Simulation summary

Formula & Symmetry & System & Functional & Result & experiment \\
\hline
ordered GeS0.5Te0.5 & R3m & under biaxial strain of +1.5% in the (0001) plane & rev-vdW-DF2 & lattice parameter along the a axis 4.072 Å; cell parameter along the c axis 20.16 Å; mass per unit volume 5.248 g/cm³; average nearest-neighbour interatomic distance 2.731 Å; shortest S–neighbor distance in the first coordination shell 2.629 Å; distance from sulfur to the furthest atom in its first coordination sphere 2.629 Å & - \\
cubic zirconium mononitride & - & - & PBEsol & lattice parameter along the a axis 4.555 Å; mass per unit volume 7.397 g/cm³; average nearest-neighbour interatomic distance 2.277 Å; mean bond length at the Zr site for 6-fold coordination 2.277 Å & a = 4.577 Å (fcc), density = 7.09 g/cm³ (cubic, 298 K) \\